We ran HISS on hexagonal GaInAg2O4 (space group P-6m2, #187) and found that its computed lowest direct band-gap energy E_dir is 3.560 eV.